Crystal, Space group, Theory, Remark, Excess enthalpy over a mechanical mixture of P-3m1 Ba₃SrNb₂O₉ and P-3m1 Ba₃SrTa₂O₉ [meV/atom]
NbTaSrBa₃O₉, P3m1, r²SCAN, doubtful: the cell and its end members may not have kept one structure, -0.253